Crystal  Symmetry  System  Theory  Result
NiGa2O4  P4122  (100) surface, ending in half a plane of O over half a plane of Ga2O2 and NiGa3O4  r2SCAN+U  calculated surface band gap 2.35 eV
α-Al2O3  R-3c  Y on Al's site  PBE0  E(1+/0) - E_VBM 0.79 eV
gadolinium zirconium oxide Gd₄Zr₃O₁₂  P1, No. 1  (21-3) slab, outermost layer 3 O, subsurface Gd₄Zr₃O₉, from the bulk band edges  hybrid DFT (HSE06)  valence band maximum below the vacuum level 6.4 eV
Pr-Ti-Al compound PrTi₂Al₂₀  Fd-3m, No. 227  (111) slab, outermost layer Pr, subsurface 3 Al and, on the other side, outermost layer 3 Al, subsurface 3 Al and 6 Al  DFT (r2SCAN)  average surface formation energy 1.13 J m⁻²; mean surface stress (fxx + fyy)/2 (tension positive) 2.0 N/m